Formula & Space group & Theory & Result \\
\hline
Rh4Pt5Cu & P4/mmm & r²SCAN & nearest-neighbour Pt–Cu distance 2.65 angstrom; nearest-neighbour Rh–Pt distance 2.73 angstrom; NN Pt–Pt separation 2.74 angstrom \\
tetragonal CaRhSn$_3$ & I4mm & r²SCAN & nearest-neighbour Rh–Sn distance 2.52 angstrom; nearest-neighbour Ca–Sn distance 3.45 angstrom \\
tetragonal Cs$_2$OsCl$_4$F$_2$ & I4/mmm & r²SCAN+rVV10 & nearest-neighbour Os–F distance 1.91 angstrom; nearest-neighbour Os–Cl distance 2.35 angstrom; nearest-neighbour Cs–Cl distance 3.52 angstrom \\
orthorhombic SrYNi$_2$In$_4$ & Amm2 & r²SCAN & nearest-neighbour Ni–In distance 2.65 angstrom; nearest-neighbour Y–Ni distance 2.97 angstrom; nearest-neighbour Sr–Ni distance 2.98 angstrom \\
CaY3Zn2 & P4/mmm & r²SCAN & nearest-neighbour Y–Zn distance 3.06 angstrom; NN Ca–Ca separation 3.60 angstrom \\
ErBiCl6 & C2 & r²SCAN+rVV10 & nearest-neighbour Er–Cl distance 2.61 angstrom; nearest-neighbour Bi–Cl distance 2.72 angstrom \\
trigonal LiTlRuCl$_6$ & P312 & r²SCAN+rVV10 & nearest-neighbour Ru–Cl distance 2.34 angstrom; nearest-neighbour Li–Cl distance 2.50 angstrom; nearest-neighbour Tl–Cl distance 3.07 angstrom \\
monoclinic RuAuSb$_6$ & C2/m & r²SCAN+rVV10 & nearest-neighbour Ru–Sb distance 2.61 angstrom; nearest-neighbour Au–Sb distance 2.73 angstrom \\
orthorhombic Sc$_5$Sb$_2$As & Pnma & r²SCAN & nearest-neighbour Sc–As distance 2.67 angstrom; nearest-neighbour Sc–Sb distance 2.93 angstrom \\
cubic Rh$_2$TiIn & Fm$\bar{3}$m & r²SCAN & nearest-neighbour Rh–In distance 2.72 angstrom; nearest-neighbour Rh–Ti distance 2.72 angstrom \\
tetragonal Zr$_5$Rh$_4$Zn & P4/mmm & r²SCAN & nearest-neighbour Zr–Rh distance 2.84 angstrom; nearest-neighbour Zr–Zn distance 2.88 angstrom \\
tetragonal La$_5$PtAg$_4$ & P4/mmm & r²SCAN & nearest-neighbour La–Pt distance 3.16 angstrom; nearest-neighbour La–Ag distance 3.26 angstrom \\
monoclinic KCaHgCl$_5$ & C2/c & r²SCAN+rVV10 & nearest-neighbour Hg–Cl distance 2.49 angstrom; nearest-neighbour Ca–Cl distance 2.65 angstrom; nearest-neighbour K–Cl distance 3.09 angstrom \\
tetragonal V$_2$WMo & P4/mmm & r²SCAN & nearest-neighbour V–Mo distance 2.65 angstrom; nearest-neighbour V–W distance 2.66 angstrom \\
tetragonal BaFeOsP$_2$ & I$\bar{4}$m2 & r²SCAN & nearest-neighbour Fe–P distance 2.31 angstrom; nearest-neighbour Os–P distance 2.31 angstrom; nearest-neighbour Ba–P distance 3.37 angstrom \\
orthorhombic Y$_3$Co$_2$Ge$_7$ & Cmmm & r²SCAN & nearest-neighbour Co–Ge distance 2.28 angstrom; nearest-neighbour Y–Ge distance 2.95 angstrom \\